Calculated properties

| compound | case | method | remark | result |
|---|---|---|---|---|
| clean (110) surface of tungsten | one impact of a neutral 35 eV Ar atom, perpendicular incidence, nominal impact point 0.1 Å from the topmost W, incidence axis 0.10 Å from W in the top layer and 1.48 Å from W 2.1 Å below that layer, T_s = 0 K, depth zero at the host's topmost atom and increasing into the bulk | r2SCAN molecular dynamics | one trajectory, not a mean | total kinetic energy of the slab atoms after 33 fs 16.57 eV; total kinetic energy of the slab atoms after 40.4 fs 14.79 eV; total kinetic energy of the slab atoms after 47.6 fs 11.11 eV; total kinetic energy of the slab atoms after 54.7 fs 8.57 eV; total kinetic energy of the slab atoms after 99.4 fs 5.73 eV; total kinetic energy of the slab atoms after 309.4 fs 6.37 eV |
| bare Pt(111) | one impact of a neutral 4 eV Xe atom, incident at 45° from the normal, on a line that passes 1.34 Å from Pt at the top and 1.03 Å from Pt at the top, slab at 0 K, depths below the host's highest atom, negative above it | r2SCAN molecular dynamics | one trajectory, not a mean | total kinetic energy of the slab atoms after 1.3 fs 0.00 eV; total kinetic energy of the slab atoms after 27.2 fs 0.00 eV; total kinetic energy of the slab atoms after 53.6 fs 0.00 eV; total kinetic energy of the slab atoms after 80 fs 0.00 eV; total kinetic energy of the slab atoms after 107 fs 0.01 eV; total kinetic energy of the slab atoms after 136.1 fs 0.11 eV |